1. Ir [Fm-3m], cleavage through a sheet of interstitial H in the (111) plane, 31.27 H per nm² or 2 per primitive cell of the plane, neutral cell, cut between atomic planes 2.22 Å apart: PBEsol on rescaled r2SCAN geometries (remark: not checked against measurements; the guests by themselves already part the crystal) change in rigid work of separation per H atom relative to the pure crystal -1.05 eV, maximum traction under rigid separation (estimated at the r2SCAN peak-traction opening) 1.06 GPa, relative change in peak traction compared with the pure crystal, estimated at the r2SCAN peak opening -97.7 %
2. Cu [Fm-3m], cleavage through a sheet of interstitial H in the (111) plane, 2.01 H per nm² or 1 per 9 primitive cells of the plane, neutral cell, cut between atomic planes 2.06 Å apart: r2SCAN+rVV10 on r2SCAN geometries (remark: not checked against measurements) change in rigid work of separation per H atom relative to the pure crystal -0.64 eV, maximum traction under rigid separation (estimated at the r2SCAN peak-traction opening) 23.0 GPa, relative change in peak traction compared with the pure crystal, estimated at the r2SCAN peak opening -4.4 %